PBE gives MgCdS2 (#166) a lattice constant a of 3.797 Å, a lattice constant c of 18.61 Å, a density of 4.305 g/cm³, a mean distance to the nearest neighbour of 2.662 Å, a shortest distance from Cd to its first shell of neighbours of 2.736 Å and a longest distance from Cd to its first shell of neighbours of 2.736 Å.

PBEsol predicts that RuNiAl2 (#123) (under biaxial strain of +3% in the (001) plane) has a lattice constant a of 3.062 Å, a lattice constant c of 5.560 Å, a density of 6.806 g/cm³, a mean distance to the nearest neighbour of 2.571 Å, a shortest distance from Ru to its first shell of neighbours of 2.569 Å and a longest distance from Ru to its first shell of neighbours of 3.062 Å.

PBEsol predicts that millerite (nickel(II) sulfide) (under biaxial strain of +1% in the (0001) plane) has a lattice constant a of 9.508 Å, a lattice constant c of 3.070 Å, a density of 5.644 g/cm³, a mean distance to the nearest neighbour of 2.234 Å, a shortest distance from Ni to its first shell of neighbours of 2.234 Å and a longest distance from Ni to its first shell of neighbours of 2.509 Å. When unstrained NiS (millerite, R3m) is measured, a = 9.62, c = 3.16 Å and the density is 5.3 g/cm³.

PBEsol gives Pt2Ge (P63/mmc) (at 10 GPa) a lattice constant a of 4.248 Å, a lattice constant c of 5.572 Å, a density of 17.65 g/cm³, a mean distance to the nearest neighbour of 2.564 Å, a shortest distance from Ge to its first shell of neighbours of 2.453 Å and a longest distance from Ge to its first shell of neighbours of 2.453 Å.